Simulation summary

Crystal; Space group; System; Method; Remark; Result
Y8GeTe3Se3; R-3m; I incorporated on the Te sublattice (I(Te)), 1/6 substitution; r2SCAN meta-GGA; -; ΔE_sub 1.22 eV
GaPd14Mn; P4/mmm; neutral interstitial H (H(i)), 32-atom supercell, referenced to the pure elements; MACE-MPA-0 (machine-learned potential); -; ΔEf -0.29 eV
AlRuMo; I4mm; (1 1 0)-oriented surface, 6.2 Å slab; HSE06 hybrid DFT; -; calculated bandgap 0.00 eV
GaInP2; P-4m2; neutral vacancy on the P sublattice (V(P)) (site 4 of 4), 32-atom supercell, referenced to the pure elements; DFT (PBEsol); doubtful: the cell, or its vacuum, may be too small for this result; ΔEf 2.97 eV